{"compound": "Al2SbAs", "space_group": "P-4m2", "system": "interstitial P, an ordered alloy", "method": "hybrid DFT (HSE06)", "nearest-neighbour P–Al distance, charge state +1 [Å]": 2.26, "nearest-neighbour P–As distance, charge state 0 [Å]": 2.21, "nearest-neighbour P–Al distance, charge state -1 [Å]": 2.29}